DFT results

1. TlCm$_3$O$_6$ (Cmc2$_1$, No. 36): r2SCAN size of the spin moment μ$_S$ per curium atom with spin-orbit interaction included 6.19 μ_B
2. SrRhPdSnSb (P4/nmm): r2SCAN magnitude of m$_s$(Rh) with SOC 0.22 μ_B
3. Ta$_4$Mn$_3$Co (Pmmm, No. 47): r2SCAN magnitude of m$_s$(Co) with SOC 1.63 μ_B, net spin moment with SOC 1.79 μB per formula unit
4. MnSb$_2$F$_8$ (C2/m, No. 12): r2SCAN+U+rVV10 magnitude of m$_s$(Mn) with SOC 4.26 μ_B
5. Na$_2$Cu$_2$PoO$_6$ (C2/m, No. 12): r2SCAN+U magnitude of m$_s$(Cu) with SOC 0.68 μ_B
6. FeSnSbO$_6$ (P4$_2$nm, No. 102): r2SCAN+U magnitude of m$_s$(Fe) with SOC 4.05 μ_B
7. BaNiNpO6 (C2): r2SCAN+U magnitude of m$_s$(Ni) with SOC 0.99 μ_B
8. MoCoRa2O6 (Fm-3m, no. 225): r2SCAN+U magnitude of m$_s$(Co) with SOC 2.66 μ_B
9. Li$_4$IrTcO$_6$ (C2, No. 5): r2SCAN magnitude of m$_s$(Tc) with SOC 1.21 μ_B, net spin moment with SOC 2.02 μB per formula unit
10. Ra$_3$IrO$_6$ (C2/m, No. 12): r2SCAN magnitude of m$_s$(Ir) with SOC 1.13 μ_B, magnitude of m$_s$(O) with SOC 0.15 μ_B
11. Cr$_2$FeIr$_3$ (Cmmm, No. 65): r2SCAN magnitude of m$_s$(Cr) with SOC 2.60 μ_B, magnitude of m$_s$(Fe) with SOC 2.98 μ_B, magnitude of m$_s$(Ir) with SOC 0.12 μ_B
12. ScNbSn (P4/nmm): r2SCAN magnitude of m$_s$(Sc) with SOC 0.24 μ_B, net spin moment with SOC 0.56 μB per formula unit
13. Y$_3$Co$_2$Au (P4/mmm, No. 123): r2SCAN magnitude of m$_s$(Y) with SOC 0.21 μ_B, magnitude of m$_s$(Co) with SOC 1.49 μ_B
14. CsK2PuI6 (R3): r2SCAN+rVV10 magnitude of m$_s$(Pu) with SOC 4.76 μ_B, net spin moment with SOC 4.86 μB per formula unit
15. Ti$_4$VAu$_3$ (P4/mmm, No. 123): r2SCAN magnitude of m$_s$(V) with SOC 1.06 μ_B, net spin moment with SOC 0.83 μB per formula unit
16. NpB$_{12}$H$_{12}$ (P1, No. 1): r2SCAN magnitude of m$_s$(Np) with SOC 3.77 μ_B, net spin moment with SOC 4.89 μB per formula unit